BaLaCoTaO6 (space group Cm, #8) was studied in r²SCAN+U, where its mean Bader effective charge Q_B of Ba equals 1.57 e, its mean Bader effective charge Q_B of La equals 2.17 e, its mean Bader effective charge Q_B of Co equals 1.42 e, its mean Bader effective charge Q_B of Ta equals 2.94 e and its mean Bader effective charge Q_B of O equals -1.35 e. Within r2SCAN, β-ytterbium borate is found to have an electric field gradient V_zz at B of 2.73 ×10²¹ V/m², a B quadrupolar asymmetry parameter η_Q of 0.00, an absolute value of the nuclear quadrupole coupling constant of boron of 2.67 MHz, a maximum boron nuclear quadrupole resonance (NQR) frequency of 1.34 MHz, an electric field gradient V_zz at O of -5.74 ×10²¹ V/m² and an O quadrupolar asymmetry parameter η_Q of 0.86. Within r²SCAN+rVV10 shifted to the HSE06 gap, Ge3(BF4)F5 (space group P2_1/c, #14) is found to have a refractive index n (λ → ∞) of 1.63, an ion-clamped dielectric constant of 2.66, an index of refraction n for 589 nm light of 1.66, a zero-frequency electronic birefringence Δn(0) of 0.037, a double refraction for 589 nm light of 0.041 and a V_d of 37. RbLiThTe3 (space group Cmcm, #63) was studied in r²SCAN+rVV10 shifted to the HSE06 gap, where its refractive index n (λ → ∞) equals 2.53, its ion-clamped dielectric constant equals 6.41, its index of refraction n for 589 nm light equals 2.86, its zero-frequency electronic birefringence Δn(0) equals 0.218, its double refraction for 589 nm light equals 0.387 and its direct absorption onset at α = 1 μm⁻¹ equals 2.49 eV. Na3CrN3 (space group Cmc2_1, #36) was studied in r2SCAN, where its electric field gradient V_zz at Cr equals -4.40 ×10²¹ V/m², its Cr quadrupolar asymmetry parameter η_Q equals 0.20, its absolute value of the nuclear quadrupole coupling constant of chromium equals 16.0 MHz and its maximum chromium nuclear quadrupole resonance (NQR) frequency equals 8.04 MHz. NbBe3 (space group R-3m, #166) was studied in r2SCAN, where its mean interband ε″ (800–2500 nm) equals 43. Within r²SCAN+rVV10, RbKTeSe4 (space group Cm, #8) is found to have an energy above the ground-state hull of 3 meV per atom, an atomisation energy per atom of 2.89 eV atom⁻¹, a density of 4.38 g/cm3 and a ΔE_f with SOC of -0.739 eV atom⁻¹. Within r2SCAN, Nb2CoP (space group P2_1/m, #11) is found to have a C44 of 151 GPa, a C55 of 113 GPa, a C66 of 130 GPa, a C15 of -0.9 GPa, a C25 of 4.2 GPa and a C35 of -24.0 GPa.